First-principles data

formula, symmetry, case, theory, remark, energy of formation [eV per atom]
MgSnN2, No. 8, -, RPA@r2SCAN, -, -0.43
TaWRu4In2, No. 166, superlattice period 2 + 2, PBEsol, -, -0.09
CaCoAuSiGe, Imm2, 1 + 1 superlattice, r2SCAN, -, -0.44
KAgBr2, Pmmn, 2 + 2 superlattice, PET-OMat-S+D3(BJ) (machine-learned potential), -, -1.21
Zr3Ti3Sn2, No. 187, superlattice period 1 + 1, r2SCAN, -, -0.31
Zr6Si2BC, Amm2, 2 + 2 superlattice, r2SCAN, -, -0.80
DyCuOTe, No. 129, -, optPBE-vdW, doubtful: it includes the strain energy of another functional's geometry, -1.84
La2Au2AlInGa4, No. 25, superlattice period 2 + 2, r2SCAN+SOC, doubtful: it includes the strain energy of another functional's geometry, -0.73
Sr2AlInSn3, No. 8, superlattice period 1 + 1, r2SCAN, -, -0.43
ZrSnS2TeSe, Pm, 2 + 2 superlattice, r2SCAN+D3(BJ), -, -0.96
SiGeS4, No. 164, superlattice period 2 + 2, SCAN, doubtful: it includes the strain energy of another functional's geometry, -0.45
YLuH2ClI3, No. 156, superlattice period 2 + 2, rVV10, -, -1.53
Eu2Ir3Pt, R-3m, -, PBEsol, -, -0.67
LaScAl2O6, No. 123, superlattice period 1 + 1, MS2, doubtful: it includes the strain energy of another functional's geometry, -3.16
Ti3Ni, No. 223, -, WC, doubtful: it includes the strain energy of another functional's geometry, -0.22
V6GaNi, No. 200, superlattice period 1 + 1, r2SCAN, -, -0.19